[DFT-r2SCAN] rhombohedral Ga41Mo8 (space group R-3), interstitial lithium (Li_i) (remark: with one Ga atom pushed out of its site, with the framework broken): binding energy of one added Li atom = 0.28 eV
[DFT-r2SCAN] AlZr2C MAX phase, interstitial lithium (Li_i): binding energy of one added Li atom = 0.05 eV, voltage for one added Li atom = 0.05 V, volume that one added Li atom takes up = 7.0 Å³, change of the cell's net moment with one Li atom added = 0.00 μB
[DFT-r2SCAN] monoclinic SnTi3O8 (space group P2/m), interstitial lithium (Li_i) (remark: may include the filling of a band): binding energy of one added Li atom = 1.26 eV, voltage for one added Li atom = 1.26 V